First-principles data

## antiparallel bilayer of GaSe-type AlTe on InSe in AbbA BaaB stacking, sites lettered from the bottom, anions in capitals, strained to a common lattice
optB86b-vdW results
remark: not checked against measurements
calculated band gap: 1.03 eV

## wurtzite AlN with Mg on 25% of the cation sites and Si on 25% of the cation sites, stress-free, one quasi-random Al24Mg12Si12N48 cell
DFT-r2SCAN results
remark: the same calculation in HSE06 missed its lab check
calculated band gap (counting any defect levels): 3.37 eV

## monoclinic (P21/c) HfO2 where La and Ge occupy 12.5% and 6.25% of the cation sites and compensating vacancies occupy 3.12% of the O sites, stress-free, one quasi-random Hf26La4Ge2O62 cell
DFT-HSE06 results
remark: not checked against measurements; the monoclinic phase is strongly distorted
calculated band gap (counting any defect levels): 5.25 eV

## wurtzite AlN containing 16.7 at.% scandium relative to total cations, (0001) film at -2% biaxial strain, one quasi-random Al40Sc8N48 cell
DFT (LDA) results
remark: the same calculation in HSE06 missed its lab check
calculated band gap (counting any defect levels): 3.96 eV

## Pca2₁ Hf0.5Zr0.5O2 with 3.12% Al on cation sites and 1.56% F on anion sites, stress-free, one quasi-random Zr16Hf15AlO63F cell
HSE06 on r²SCAN+rVV10 geometries results
remark: not checked against measurements
calculated band gap (counting any defect levels): 5.74 eV

## TiO2 in the rutile structure, (100) film strained 50% of the way to the lattice of RhO2, space group Pnn2
DD-PBE0 on r²SCAN+rVV10 geometries results
remark: not checked against measurements
calculated band gap: 2.99 eV

## wurtzite AlN with Ca on 12.5% of the cation sites and Ti on 12.5% of the cation sites, stress-free, one quasi-random Al36Ca6Ti6N48 cell
HSE06 on r²SCAN+rVV10 geometries results
remark: this method missed its lab check
calculated band gap (counting any defect levels): 2.33 eV

## layered hexagonal (held flat) GaN with Sc on 25% of the cation sites, clamped to the wurtzite phase's (0001) plane at -1% biaxial strain, one quasi-random Ga36Sc12N48 cell
DFT (LDA) results
remark: the same calculation in HSE06 missed its lab check
calculated band gap (counting any defect levels): 2.35 eV

## monoclinic (P21/c) ZrO2 with Gd on 6.25% of the cation sites and Ta on 6.25% of the cation sites, stress-free, one quasi-random Zr28Gd2Ta2O64 cell
HSE06 on r²SCAN+rVV10 geometries results
remark: not checked against measurements; 4f levels left out
calculated band gap (counting any defect levels): 5.11 eV

## rock salt Al0.67Sc0.33N with P on 8.33% of the anion sites, stress-free, one quasi-random Al32Sc16P4N44 cell
DFT-PBEsol results
remark: the same calculation in HSE06 missed its lab check
calculated band gap (counting any defect levels): 0.32 eV

## wurtzite AlN with Zn on 16.7% of the cation sites and Hf on 16.7% of the cation sites, (0001) film at 0% biaxial strain, one quasi-random Al32Zn8Hf8N48 cell
DFT-r2SCAN results
remark: the same calculation in HSE06 missed its lab check
calculated band gap (counting any defect levels): 2.43 eV

## parallel bilayer of CdI2-type ZnCl2 on H-MoTe2 in AbA CaB stacking, sites lettered from the bottom, anions in capitals, strained to a common lattice
HSE06 on r²SCAN+rVV10 geometries results
remark: not checked against measurements
calculated band gap: 1.53 eV

## tetragonal (P42/nmc) ZrO2 with Ge on 18.8% of the cation sites, stress-free, one quasi-random Zr26Ge6O64 cell
DFT-PBEsol results
remark: not checked against measurements
calculated band gap (counting any defect levels): 3.35 eV

## tetragonal (P42/nmc) Hf0.5Zr0.5O2 with Sr on 3.12% of the cation sites and compensating vacancies on 1.56% of the O sites, clamped to the polar phase's (001) plane at -3% biaxial strain, in its own lowest orientation, one quasi-random Zr16Hf15SrO63 cell
HSE06 on r²SCAN+rVV10 geometries results
remark: not checked against measurements
calculated band gap (counting any defect levels): 5.61 eV

## polar orthorhombic (Pca21) Hf0.5Zr0.5O2 with In on 12.5% of the cation sites and compensating vacancies on 3.12% of the O sites, stress-free, one quasi-random Hf14Zr14In4O62 cell
DFT-HSE06 results
remark: not checked against measurements
calculated band gap (counting any defect levels): 4.79 eV

## rock salt Al0.75Sc0.25N with O on 12.5% of the anion sites and compensating vacancies on 4.17% of the cation sites, stress-free, one quasi-random Al34Sc12N42O6 cell
HSE06 on r²SCAN+rVV10 geometries results
remark: this method missed its lab check
calculated band gap (counting any defect levels): 3.20 eV

## the 180° domain wall on (21-30) in wurtzite CdS, an IDB* with a kink every 2½ cells, whose step moves those kinks
HSE06 on r²SCAN+rVV10 geometries results
remark: not checked against measurements; small changes of the gap are unreliable
calculated band gap (of a single domain, on the supercell's k-mesh): 2.18 eV
calculated band gap (with the walls, on the supercell's k-mesh): 2.20 eV
valence band edge relative to a single domain's: 0.01 eV
conduction band edge relative to a single domain's: 0.03 eV

## rutile TiO2 with 1 Mg for Ti and 1 O vacancy in 8 formula units, lowest arrangement found, (110) film at +2% biaxial strain, space group P1
DD-PBE0 on r²SCAN+rVV10 geometries results
remark: not checked against measurements; for one orientation of the dopants
calculated band gap: 3.72 eV

## NaCl-type AlN with Y substituting 8.33% of the cations, stress-free, one quasi-random Al44Y4N48 cell
DFT (LDA) results
remark: the same calculation in HSE06 missed its lab check
calculated band gap (counting any defect levels): 2.81 eV

## (Al, Sb) co-doped rutile TiO2 with 1 Al and 1 Sb on Ti sites in 16 formula units, lowest arrangement found, stress-free, space group Fmm2
r²SCAN+rVV10 results
remark: not checked against measurements
calculated band gap: 2.17 eV

## oxygen-deficient ferroelectric o-phase ZrO2 (Pca2_1), uncompensated, O-site vacancy fraction 6.25%, stress-free, Zr32O60 cell
DFT (LDA) results
remark: not checked against measurements
calculated band gap (counting any defect levels): 1.05 eV

## anatase TiO2 co-doped with 2 Al on Ti and 2 F on O sites per 8 formula units, lowest arrangement found, stress-free, space group P2221
r²SCAN+rVV10 results
remark: not checked against measurements
calculated band gap: 2.54 eV

## Mg+Si co-substituted rocksalt GaN (cation-site fractions: 16.7% Mg, 16.7% Si), stress-free, one quasi-random Ga32Mg8Si8N48 cell
HSE06 on r²SCAN+rVV10 geometries results
remark: this method missed its lab check
calculated band gap (counting any defect levels): 2.68 eV

## Be-doped Pbcn HfO2 (3.12 cat.% Be) with compensating O vacancies on 1.56% of O sites, stress-free, one quasi-random Hf31BeO63 cell
HSE06 on r²SCAN+rVV10 geometries results
remark: not checked against measurements
calculated band gap (counting any defect levels): 5.75 eV

## zinc blende Al0.75Sc0.25N doped with 4.17% Gd on the cation sites, stress-free, one quasi-random Al34Sc12Gd2N48 cell
r²SCAN+rVV10 results
remark: the same calculation in HSE06 missed its lab check; 4f levels left out
calculated band gap (counting any defect levels): 3.10 eV

## wurtzite Al0.75Sc0.25N containing 16.7 at.% gadolinium relative to total cations, stress-free, one quasi-random Al28Sc12Gd8N48 cell
DFT-HSE06 results
remark: this method missed its lab check; 4f levels left out
calculated band gap (counting any defect levels): 4.05 eV

## polar orthorhombic (Pca21) Hf0.5Zr0.5O2 with Al on 6.25% of the cation sites and compensating vacancies on 1.56% of the O sites, (001) film at 0% biaxial strain, one quasi-random Hf15Zr15Al2O63 cell
r²SCAN+rVV10 results
remark: not checked against measurements
calculated band gap (counting any defect levels): 4.05 eV

## tetragonal (P42/nmc) ZrO2 with Al on 3.12% of the cation sites, Sc on 3.12% of the cation sites and compensating vacancies on 1.56% of the O sites, stress-free, one quasi-random Zr30AlScO63 cell
HSE06 on r²SCAN+rVV10 geometries results
remark: not checked against measurements
calculated band gap (counting any defect levels): 5.61 eV

## polar orthorhombic (Pca21) Hf0.5Zr0.5O2 with Y on 6.25% of the cation sites and compensating vacancies on 1.56% of the O sites, (111) film at +2% biaxial strain, one quasi-random Hf15Zr15Y2O63 cell, uniform polarization reversal with the polar and spacer layers swapping roles
HSE06 on r²SCAN+rVV10 geometries results
calculated band gap (at the transition state): 5.17 eV

## layered h-Al0.75Sc0.25N (constrained flat) with 12.5 cat.% Be and charge-compensating nitrogen vacancies (4.17% of N sites), stress-free, one quasi-random Al30Sc12Be6N46 cell
HSE06 on r²SCAN+rVV10 geometries results
remark: this method missed its lab check
calculated band gap (counting any defect levels): 2.55 eV

## titanium-doped Hf0.5Zr0.5O2, antipolar orthorhombic phase (Pbca), dopant concentration 6.25% of cation sites, clamped to the polar phase's (001) plane at -2% biaxial strain, in its own lowest orientation, one quasi-random Hf15Zr15Ti2O64 cell
HSE06 on r²SCAN+rVV10 geometries results
remark: not checked against measurements
calculated band gap (counting any defect levels): 4.66 eV

## tetragonal ZrO2 (P42/nmc) doped with nitrogen on 3.12% of the anion sites, charge-balanced by oxygen vacancies on 1.56% of the O sites, clamped to the polar phase's (001) plane at 0% biaxial strain, in its own lowest orientation, Zr32O61N2 cell
HSE06 on r²SCAN+rVV10 geometries results
remark: not checked against measurements
calculated band gap (counting any defect levels): 4.91 eV